Crystal & Space group & Functional & V/N [A^3/atom] \\
\hline
Ti2PbCaO6 & No. 31 & r2SCANh & 12 \\
W3Ta2OsGa2Mg2Sr4Ba6O30 & No. 156 & r2SCAN+U & 13 \\
Si6BAs & R3m & r²SCAN & 18 \\
Ta4ReSi2As & I4/mcm & GGA-PBEsol & 15 \\